formula; symmetry; case; theory; WF [eV]
Ba6Ag5; Immm, No. 71; (100) face; DFT (r2SCAN); 2.35
ZrIr; Cmcm, No. 63; (101) face; DFT (r2SCAN); 3.89
B3C17; R-3, No. 148; (21-31) face; DFT (r2SCAN); 4.87
TlTiTe2; P-3m1; (0001) surface; DFT (r2SCAN); 3.10